{"compound": "hexagonal Ru2B3", "space_group": "P63/mmc", "system": "Fe-on-Ru substitution (Fe_{Ru}), 1 in 16", "method": "r2SCAN", "cell parameter a [Å]": 2.901, "lattice constant c [Å]": 12.71, "average of the 7 shortest interatomic distances from the doping site [Å]": 2.117, "ΔV_atom/V_atom [%]": -0.990}
{"compound": "trigonal Sr3Bi2", "space_group": "P-3m1", "method": "PBEsol", "cell parameter a [Å]": 5.625, "lattice constant c [Å]": 7.159, "mass density [g/cm3]": 5.764, "mean distance to the closest neighbouring atom [Å]": 3.383, "mean separation ⟨d⟩ between strontium and its 11 closest neighbors [Å]": 3.770}
{"compound": "Ca2N", "space_group": "R-3m", "system": "O substituting for N, 1 in 16", "method": "r2SCAN", "cell parameter a [Å]": 3.582, "lattice constant c [Å]": 19.19, "average of the 6 shortest interatomic distances from the doping site [Å]": 2.446, "ΔV_atom/V_atom [%]": -1.135}
{"compound": "rhombohedral Mn3CuSn2S8", "space_group": "R3m", "method": "PBEsol", "cell parameter a [Å]": 6.773, "lattice constant c [Å]": 18.47}
{"compound": "trigonal Y2ZrRh3", "space_group": "P-3m1", "method": "r2SCAN", "cell parameter a [Å]": 4.747, "lattice constant c [Å]": 5.899}
{"compound": "Na2MgH4S2O8", "space_group": "P-1", "system": "Se substituting for O (site 4 of 4), 1 in 16", "method": "r2SCAN+D3(BJ)", "cell parameter a [Å]": 5.165, "b lattice parameter [Å]": 5.807, "lattice constant c [Å]": 7.979, "average of the 3 shortest interatomic distances from the doping site [Å]": 2.154, "ΔV_atom/V_atom [%]": 10.09}
{"compound": "trigonal V2W6CN7", "space_group": "P3m1", "system": "P-on-N substitution (P_{N}) (site 7 of 7), 14.3% P", "method": "r2SCAN", "cell parameter a [Å]": 2.876, "lattice constant c [Å]": 23.03, "average of the 6 shortest interatomic distances from the doping site [Å]": 2.376, "ΔV_atom/V_atom [%]": 4.933}
{"compound": "triclinic Ga6P2AsSb3", "space_group": "P1", "method": "r2SCAN", "cell parameter a [Å]": 4.107, "b lattice parameter [Å]": 6.778, "lattice constant c [Å]": 10.85}
{"compound": "HfNb2C2", "space_group": "C2/m", "system": "Zr substituting for Hf, 1 in 7", "method": "r2SCAN", "cell parameter a [Å]": 5.432, "b lattice parameter [Å]": 9.875, "lattice constant c [Å]": 3.231, "average of the 4 shortest interatomic distances from the doping site [Å]": 2.318, "ΔV_atom/V_atom [%]": 0.272}
{"compound": "orthorhombic TiNbW4N6", "space_group": "Pmm2", "method": "r2SCAN", "cell parameter a [Å]": 2.882, "b lattice parameter [Å]": 8.525, "lattice constant c [Å]": 4.980}
{"compound": "orthorhombic HfTi5NbN7", "space_group": "Imm2", "method": "r2SCAN", "cell parameter a [Å]": 3.036, "b lattice parameter [Å]": 4.317, "lattice constant c [Å]": 21.38}
{"compound": "FeCo3Ga4", "space_group": "P4/mmm", "method": "PBEsol", "cell parameter a [Å]": 2.843, "lattice constant c [Å]": 11.35}